O vacancy with 2 added H atoms near the amorphous ZrO2/amorphous SiO2 interface, 1.2 Å into the amorphous ZrO2 from interface 1 / DFT (r2SCAN) (remark: one site in one model; not checked against measurements) / binding energy, positive = bound, referenced to 2 separate H interstitial atoms 4.6 Å into the amorphous ZrO2, at EF = EC(a-ZrO2) 0.33 eV